## monocation [Ag(NH3)4]⁺ in water solution, tetrahedral, singlet
ωB97M-V/SMD//B3LYP-D4 with no outer waters results
WBI(Ag–NH3): 0.14